Calculated properties

Ag3Na3Au2Se4 (Cm) was studied in MACE-MPA-0 (machine-learned potential) (remark: without LO-TO splitting), where its top zone-centre optical mode equals 252 1/cm.
BeGeAs2 (R3m) was studied in PET-MAD-S 1.6 (machine-learned potential), where its lowest zone-centre optic mode frequency (negative when imaginary) equals 75.01 1/cm.
SnSi5C6 (P31m) was studied in PET-OMAD-S+D3(BJ) (machine-learned potential), where its atomic volume equals 10.9 Å^3/atom.
YBe2N2Cl (P-6m2) (-1.6% (0001) biaxial strain) was studied in DFT-PBE (remark: doubtful), where its hole effective mass (harmonic mean over directions) equals 1.071 mₑ.
NbZr4N5 (R-3m) was studied in PET-OMAD-S (machine-learned potential), where its atomic volume equals 11.5 Å^3/atom.
SnMnN2 (P3m1) was studied in rev-vdW-DF2, where its atomic volume equals 14.7 Å^3/atom.
Sr2AlTaO6 (C2/m) (+3% uniaxial strain along [010], other dimensions held) was studied in HSEsol, where its computed minimum vertical band gap equals 4.961 eV.
Ga3P2As (P3m1) (at the lattice parameters of In3P2As) was studied in MACE-MPA-0 (machine-learned potential) (remark: without LO-TO splitting), where its top zone-centre optical mode equals 269 1/cm.